1. MgSn₂O₃ (space group Pnma, no. 62), at T = 600 K: r²SCAN κ_L 2.1 W/(m·K), monoisotopic lattice thermal conductivity 2.1 W/(m·K), κ_L at 100 nm grain size 1.7 W/(m·K), lattice thermal diffusivity 0.82 mm²/s, C_V 2.51 MJ/(m³ K), heat-capacity-weighted anharmonic linewidth-to-frequency ratio in percent 7.1
2. BaVOF₄ (space group Fdd2, no. 43), at T = 300 K: r2SCAN+U wavenumber below which modes carry 50% of the heat in a polycrystal with 100 nm grains 44 cm^-1, wavenumber below which modes carry 90% of the heat in a polycrystal with 100 nm grains 184 cm^-1
3. 2H delafossite silver aluminate: r²SCAN position of the strongest Raman peak 712 cm^-1, strongest Raman peak area as % of total spectral area 94, Raman scattering efficiency of the most intense mode 530 ×10⁻⁹ per cm per sr, total Raman scattering efficiency S 560 ×10⁻⁹ per cm per sr, average electronic dielectric constant 5.31
4. CdSnF₆ (space group R-3, no. 148): r²SCAN electron–LO-phonon coupling constant α_e 3.83, conduction-band polaron binding energy 162 meV, polaron mass for electrons 1.3 m₀, effective longitudinal optical phonon frequency 40 meV